crystal & symmetry & case & experiment & method & remark & result \\
\hline
HfC & I4/mmm & P substituting for C, under +1% of biaxial strain in the (001) plane, 6.25% P & - & DFT-PBEsol & - & electronic DOS in a window of about ±0.4 eV centered on the Fermi energy 0.155 states/eV per atom \\
trigonal HfSn$_2$S$_5$Se & P3m1, trigonal & neutral interstitial hafnium, 36-atom cell & - & vdW-DF-cx & - & calculated gap between the highest occupied and lowest unoccupied levels 0.000 eV \\
monoclinic Ge$_4$S$_2$SeTe & Pm, monoclinic & - & - & DFT (LDA) & - & m$_h$* (harmonic average over directions) 0.431 m₀ \\
In4Sb4SeSTe10 & P1 & - & - & PET-OMat-S+D3(BJ) (machine-learned potential) & - & polycrystalline shear modulus in the Voigt-Reuss-Hill approximation 10.55 GPa; Young's modulus (Voigt–Reuss–Hill average) 28.68 GPa; max. Γ phonon freq. (computed cell) 218.3 cm⁻¹; formation energy referenced to the Cm phases of In$_2$Sb$_2$SeTe$_5$ and In$_2$Sb$_2$STe$_5$ 0.231 meV per atom; polycrystalline Poisson's ratio ν (Hill average) 0.360 \\
HfSn$_2$ & - & film, in (0001) orientation,, about 13 Å thick, with Pb for the outermost Sn & - & DFT-r2SCAN & - & work function Φ 3.97 eV \\
monoclinic InGaSeTe & Cm, monoclinic & isolated sheet, 1 layer & - & HSE06@PBE & - & calculated band gap 1.81 eV \\
triclinic Cd$_3$Br$_4$Cl$_2$ & P-1, triclinic & isolated sheet, 2 layers & - & r²SCAN+D4 & - & CBM effective mass 0.36 m₀ \\
monoclinic Ga$_2$AlAsN$_2$ & Pm, monoclinic & - & - & PET-OMat-S (machine-learned potential) & - & ΔE$_f$ -0.38 eV per atom \\
AlB2-type YB$_2$ & - & zirconium at the yttrium position, 1 in 8 & - & WC & - & electronic DOS in a window of about ±0.4 eV centered on the Fermi energy 0.317 states/eV per atom \\
monoclinic Mg$_3$ZnCd$_2$Te$_6$ & Cm, monoclinic & - & - & DFT-PBEsol & - & ρ 4.780 g/cm3; ⟨d$_{NN}$⟩ 2.723 Å; cell parameter a 7.830 Å; b-axis length 13.57 Å; unit-cell parameter c 7.826 Å; angle β between the conventional lattice vectors a and c 109.4 ° \\
Ga3AlO6 & Cm & neutral Al vacancy, 40-atom cell & - & DFT-PBEsol & - & average displacement of first-nearest-neighbor atoms away from the defect site 0.241 Å; maximum host-atom displacement 0.463 Å \\
orthorhombic BAlNP & Pmc2$_1$, orthorhombic & - & - & DFT-PBEsol & doubtful & average high-frequency dielectric constant 9.667; n$_∞$ (orientational average) 3.109 \\
stishovite (SiO$_2$) & P4$_2$/mnm, tetragonal & (100) surface, 10.6 Å film & SiO2 (amorphous): electron affinity 0.9 eV (300 K, approximate) & PBE0@PBE & - & conduction band minimum below the vacuum level 3.10 eV \\
tetragonal Al$_3$PAs$_2$ & I-4m2, tetragonal & - & - & PET-OMAD-S (machine-learned potential) & - & ΔE$_f$ -0.47 eV per atom \\
hexagonal ZrTi$_2$ & P-6m2, hexagonal & - & - & DFT-PBEsol & - & electronic DOS in a window of about ±0.4 eV centered on the Fermi energy 1.182 states/eV per atom \\
orthorhombic PbCrO$_4$ & Cmmm, orthorhombic & (010) surface, 10.1 Å film & - & DFT-PBEsol & - & electronic DOS in a window of about ±0.2 eV centered on the Fermi energy 0.478 states/eV per atom; spin polarisation in the vicinity of the Fermi level 83.79 %; highest spin moment of any atom 2.036 μB \\